1. amorphous InGaZnO4 of low density (4.75 g/cm³), Zn atom (bonded to 4 O; to 5 O without the defect; 2.60 Å from the defect) at an O vacancy holding two H (charge +2; as one H on metal and a hydroxyl; the missing O was bonded to 2 In, 1 Ga and 1 Zn; nearest metals Ga at 1.9 Å, In at 2.2 Å, In at 2.6 Å, Zn at 2.6 Å and Zn at 3.5 Å): LAK on r²SCAN geometries (remark: such values missed their lab check; a learned potential made the glass) ⁶⁷Zn C_Q -44.7 MHz